Calculations on BaPt2GeBi in No. 11 with r2SCAN+SOC yield a formation energy of -0.70 eV/atom. Calculations on the neutral point defect V_In in SrInP in No. 156 (27-site supercell) with r2SCAN yield a mean outward shift of the defect site's first shell of neighbours of 0.063 Å and a largest shift of a host atom of 0.235 Å. With PBEsol, we obtain for the nickel germanide(001) surface in No. 129 (4.8-Å-thick slab) (remark: doubtful: the k-mesh, or the interpolation on it, may be too coarse) a work function of 4.54 eV. With r2SCAN, we obtain for the Fe8Pt(100) surface in No. 139 (4.3-Å-thick slab) a net magnetic moment of 2.69 μB/atom.